The (10-10) surface of La3NiSn (P63/mmc) (6.4 Å film) was studied in r2SCAN, where its surface energy equals 0.63 J/m².
The (100) surface of InAl4P5 (I-4) (17.5 Å film) was studied in PET-OMat-S (machine-learned potential), where its surface energy equals 1.48 J/m².
Within HSE06, the (100) surface of Mg4ScSe5 (I4/mmm) (5.8 Å film) (remark: doubtful: it includes the strain energy of another functional's geometry) is found to have a surface energy of 0.85 J/m².
Nb3Ru4Cu(100) surface (I4/mmm, #139) (11.0 Å thick layer) was studied in r²SCAN+rVV10+SOC (remark: doubtful: it includes the strain energy of another functional's geometry), where its surface energy equals 2.83 J/m².